Simulation summary

- BaCaZnS3 [Cmcm], Ga substituting for Zn, 1 in 6: r2SCAN+SOC substitution energy E_sub 1.37 eV
- ZrTiAg8 [C2/m, monoclinic]: GGA-PBEsol (remark: doubtful: it relaxed to a cell whose proportions differ from the given one's by over 8%) polycrystalline longitudinal sound velocity 4.233 km/s, transverse wave speed cT in a polycrystalline solid 2.001 km/s, Debye temperature from elastic wave velocities 260.8 K
- Na2ScCrO4 [P2/m, monoclinic], neutral point defect V(O) (3-fold site), supercell of 32 atoms: GGA-PBEsol theoretical maximum gap around the Fermi energy 0.908 eV, theoretical E_LUMO − E_HOMO 0.908 eV
- YFe4Ge2 [P42/mnm], (100) surface, 7.1 Å film: HSE D(E) averaged from about 0.2 eV below to about 0.2 eV above EF 0.450 states/eV per atom, spin polarisation near the Fermi level 4.89 %, maximum spin magnetic moment on a single atom 3.026 μB
- Cs2AuMnBr6 (100) surface [I4/mmm, tetragonal], 7.7 Å thick film: HSE magnetic moment per atom 0.40 μB/atom
- Fe9S8 [Fm-3m, cubic]: GGA-PBEsol (remark: doubtful) magnetic moment per atom 0.48 μB/atom
- AlTiNbO6 [Cc], Ge substituting for Al, 1 in 4: r²SCAN substitution energy E_sub 4.54 eV
- hexagonal Sb2Te [P-3m1, trigonal], point defect Se(Te) (6-fold site), 1 out of 12: LDA (remark: doubtful: it includes the strain energy of another functional's geometry) substitution energy E_sub -0.14 eV
- KH3Cu2S2O10 [C2/m, monoclinic], neutral point defect V(O) (site 4 of 4), 36-atom cell, chemical potentials of the pure elements: r2SCAN+D4 (remark: doubtful: it includes the strain energy of another functional's geometry) defect formation enthalpy ΔHf 3.13 eV
- Pd3S (100) surface [Cmcm, orthorhombic], 11.0 Å thick film: HSE theoretical VBM–CBM gap 0.00 eV
- ScPdP (001) surface [Pnma, orthorhombic], 3.7 Å thick film: LDA valence band maximum below the vacuum level 3.96 eV
- LaPtRhGe2 [P4/nmm], (100) surface, 8.5 Å film: WC D(E) averaged from about 0.2 eV below to about 0.2 eV above EF 0.657 states/eV per atom